MACE-MPA-0 (machine-learned potential) predicts that WMoIrPt (Pmm2) has a G_H of 152.1 GPa, a Young's modulus E in the Hill approximation of 394.7 GPa, a Poisson's ratio (Hill) of 0.298, a polycrystalline longitudinal elastic wave velocity v_l of 5.368 km/s, a transverse sound velocity v_t of the polycrystalline aggregate of 2.880 km/s and a Debye temperature (elastic) of 387.3 K. MACE-MPA-0+D3(BJ) (machine-learned potential) predicts that Be2 S3 Se2 Zn3 (R3m, rhombohedral) has a G_H of 34.67 GPa, a Young's modulus E in the Hill approximation of 90.69 GPa, a C11 of 126.4 GPa, a C12 of 61.44 GPa, a C13 of 43.69 GPa and a C33 of 158.6 GPa. PET-OMat-S+D3(BJ) (machine-learned potential) gives Mg4 S1 Se2 Te1 (Pm, monoclinic) a G_H of 14.66 GPa and a Young's modulus E in the Hill approximation of 39.85 GPa. Experimentally, In (I4/mmm) has a shear modulus of 3.68 GPa (A6), a Poisson's ratio of 0.45 (cast), a longitudinal speed of sound of 2.5 km/s, a transverse speed of sound of 710 m/s, or 0.71 km/s (A6 (tetragonal)) and a Debye temperature of 108 K. DFT (PBEsol) gives In (I4/mmm) (remark: doubtful) a G_H of 4.54 GPa, a Poisson's ratio (Hill) of 0.451, a polycrystalline longitudinal elastic wave velocity v_l of 2.604 km/s, a transverse sound velocity v_t of the polycrystalline aggregate of 0.780 km/s and a Debye temperature (elastic) of 89.86 K.